| crystal | space group | functional | result |
|---|---|---|---|
| NiIr<sub>2</sub> | I4/mmm | DFT-r2SCAN | absorptive part of the interband relative permittivity at 0.5 eV 163; absorptive part of the interband relative permittivity at 0.75 eV 112; absorptive part of the interband relative permittivity at 1 eV 81; absorptive part of the interband relative permittivity at 1.25 eV 58; absorptive part of the interband relative permittivity at 1.5 eV 42; absorptive part of the interband relative permittivity at 2 eV 29 |
| Ti<sub>6</sub>PtTe<sub>2</sub> | P-62m | DFT-r2SCAN | absorptive part of the interband relative permittivity at 0.5 eV 70; absorptive part of the interband relative permittivity at 0.75 eV 54; absorptive part of the interband relative permittivity at 1 eV 39; absorptive part of the interband relative permittivity at 1.25 eV 41; absorptive part of the interband relative permittivity at 1.5 eV 28; absorptive part of the interband relative permittivity at 2 eV 22 |
| Li<sub>2</sub>PaCoH<sub>8</sub> | P2/m | DFT-r2SCAN | absorptive part of the interband relative permittivity at 3 eV 1.8; absorptive part of the interband relative permittivity at 5 eV 5.8 |
| Sc4Ni3Al16 | P4/mmm | DFT-r2SCAN | absorptive part of the interband relative permittivity at 3 eV 17; absorptive part of the interband relative permittivity at 5 eV 9.4 |
| Pd12GeBi3 | P4/mmm | DFT-r2SCAN | absorptive part of the interband relative permittivity at 0.5 eV 44; absorptive part of the interband relative permittivity at 0.75 eV 24; absorptive part of the interband relative permittivity at 1 eV 24; absorptive part of the interband relative permittivity at 1.25 eV 27; absorptive part of the interband relative permittivity at 1.5 eV 37; absorptive part of the interband relative permittivity at 2 eV 37 |
| MoRhPt<sub>2</sub> | I-4m2 | DFT-r2SCAN | absorptive part of the interband relative permittivity at 0.5 eV 71; absorptive part of the interband relative permittivity at 0.75 eV 61; absorptive part of the interband relative permittivity at 1 eV 50; absorptive part of the interband relative permittivity at 1.25 eV 46; absorptive part of the interband relative permittivity at 1.5 eV 49; absorptive part of the interband relative permittivity at 2 eV 59 |
| LiYbGaF<sub>6</sub> | P-31c | DFT-r2SCAN | absorptive part of the interband relative permittivity at 0.5 eV 0.96; absorptive part of the interband relative permittivity at 0.75 eV 0.38; absorptive part of the interband relative permittivity at 1 eV 0.23; absorptive part of the interband relative permittivity at 1.25 eV 0.19; absorptive part of the interband relative permittivity at 1.5 eV 0.23; absorptive part of the interband relative permittivity at 2 eV 0.05 |
| YPdAl<sub>11</sub> | C2/m | DFT-r2SCAN | absorptive part of the interband relative permittivity at 0.5 eV 184; absorptive part of the interband relative permittivity at 0.75 eV 116; absorptive part of the interband relative permittivity at 1 eV 77; absorptive part of the interband relative permittivity at 1.25 eV 60; absorptive part of the interband relative permittivity at 1.5 eV 42; absorptive part of the interband relative permittivity at 2 eV 28 |
| Ca<sub>2</sub>Ni<sub>12</sub>Si<sub>7</sub> | P-6 | DFT-r2SCAN | absorptive part of the interband relative permittivity at 0.5 eV 97; absorptive part of the interband relative permittivity at 0.75 eV 68; absorptive part of the interband relative permittivity at 1 eV 41; absorptive part of the interband relative permittivity at 1.25 eV 25; absorptive part of the interband relative permittivity at 1.5 eV 24; absorptive part of the interband relative permittivity at 2 eV 15 |
| ScHf<sub>3</sub>Pt<sub>12</sub> | P4/mmm | DFT-r2SCAN | absorptive part of the interband relative permittivity at 3 eV 31; absorptive part of the interband relative permittivity at 5 eV 9.7 |
| Rb3Li2GaF9 | P-3m1 | DFT-r2SCAN | absorptive part of the interband relative permittivity at 0.5 eV 4.5; absorptive part of the interband relative permittivity at 0.75 eV 2.0; absorptive part of the interband relative permittivity at 1 eV 0.48; absorptive part of the interband relative permittivity at 1.25 eV 0.29; absorptive part of the interband relative permittivity at 1.5 eV 0.11; absorptive part of the interband relative permittivity at 2 eV 0.03 |
| Ca<sub>2</sub>Au<sub>2</sub>Al<sub>6</sub>Si<sub>3</sub> | I4mm | DFT-r2SCAN | absorptive part of the interband relative permittivity at 0.5 eV 54; absorptive part of the interband relative permittivity at 0.75 eV 42; absorptive part of the interband relative permittivity at 1 eV 27; absorptive part of the interband relative permittivity at 1.25 eV 27; absorptive part of the interband relative permittivity at 1.5 eV 22; absorptive part of the interband relative permittivity at 2 eV 23 |
| Sc<sub>3</sub>NiZn<sub>8</sub> | R3m | DFT-r2SCAN | absorptive part of the interband relative permittivity at 3 eV 14; absorptive part of the interband relative permittivity at 5 eV 11 |
| RuIrZnGe | F-43m | DFT-r2SCAN | absorptive part of the interband relative permittivity at 0.5 eV 27; absorptive part of the interband relative permittivity at 0.75 eV 13; absorptive part of the interband relative permittivity at 1 eV 6.7; absorptive part of the interband relative permittivity at 1.25 eV 5.0; absorptive part of the interband relative permittivity at 1.5 eV 5.4; absorptive part of the interband relative permittivity at 2 eV 13 |
| Ca<sub>2</sub>PtCu | Amm2 | DFT-r2SCAN | absorptive part of the interband relative permittivity at 0.5 eV 16; absorptive part of the interband relative permittivity at 0.75 eV 17; absorptive part of the interband relative permittivity at 1 eV 19; absorptive part of the interband relative permittivity at 1.25 eV 20; absorptive part of the interband relative permittivity at 1.5 eV 19; absorptive part of the interband relative permittivity at 2 eV 13 |
| Ta<sub>4</sub>AlGe | P4/mcc | DFT-r2SCAN | absorptive part of the interband relative permittivity at 0.5 eV 46; absorptive part of the interband relative permittivity at 0.75 eV 29; absorptive part of the interband relative permittivity at 1 eV 23; absorptive part of the interband relative permittivity at 1.25 eV 21; absorptive part of the interband relative permittivity at 1.5 eV 26; absorptive part of the interband relative permittivity at 2 eV 23 |
| TlNiAtO₆ | No. 149 | r2SCAN+U | absorptive part of the interband relative permittivity at 3 eV 3.6; absorptive part of the interband relative permittivity at 5 eV 4.0 |
| Au6ZnBi | P4/mmm | DFT-r2SCAN | absorptive part of the interband relative permittivity at 3 eV 7.8; absorptive part of the interband relative permittivity at 5 eV 5.5 |
| Y<sub>3</sub>Bi<sub>2</sub>As | P-3m1 | r2SCAN+rVV10 | absorptive part of the interband relative permittivity at 3 eV 11; absorptive part of the interband relative permittivity at 5 eV 9.9 |
| Y8P3OSe4 | R-3m | DFT-r2SCAN | absorptive part of the interband relative permittivity at 0.5 eV 39; absorptive part of the interband relative permittivity at 0.75 eV 18; absorptive part of the interband relative permittivity at 1 eV 12; absorptive part of the interband relative permittivity at 1.25 eV 5.4; absorptive part of the interband relative permittivity at 1.5 eV 5.4; absorptive part of the interband relative permittivity at 2 eV 3.5 |
| RbUSeS | R3m | r2SCAN+rVV10 | absorptive part of the interband relative permittivity at 3 eV 0.34; absorptive part of the interband relative permittivity at 5 eV 4.7 |
| Sr<sub>2</sub>Au<sub>3</sub>In<sub>4</sub>Bi | P-4m2 | DFT-r2SCAN | absorptive part of the interband relative permittivity at 0.5 eV 70; absorptive part of the interband relative permittivity at 0.75 eV 68; absorptive part of the interband relative permittivity at 1 eV 42; absorptive part of the interband relative permittivity at 1.25 eV 28; absorptive part of the interband relative permittivity at 1.5 eV 22; absorptive part of the interband relative permittivity at 2 eV 16 |
| Zr<sub>3</sub>IrAl<sub>3</sub> | Cmcm | DFT-r2SCAN | absorptive part of the interband relative permittivity at 0.5 eV 59; absorptive part of the interband relative permittivity at 0.75 eV 40; absorptive part of the interband relative permittivity at 1 eV 31; absorptive part of the interband relative permittivity at 1.25 eV 27; absorptive part of the interband relative permittivity at 1.5 eV 21; absorptive part of the interband relative permittivity at 2 eV 18 |
| SrCu6Ga6 | Immm | DFT-r2SCAN | absorptive part of the interband relative permittivity at 0.5 eV 69; absorptive part of the interband relative permittivity at 0.75 eV 58; absorptive part of the interband relative permittivity at 1 eV 54; absorptive part of the interband relative permittivity at 1.25 eV 42; absorptive part of the interband relative permittivity at 1.5 eV 35; absorptive part of the interband relative permittivity at 2 eV 27 |